Calculated properties

With r2SCAN, averaged at 300 K, we obtain for cubic double perovskite Ba2YBiO6 a direction-averaged hole mass of 2.20 m_0.
Calculations on S3 Sn1 Sr1 (Pnma) with r2SCAN+rVV10, averaged at 300 K yield a direction-averaged hole mass of 1.02 m_0.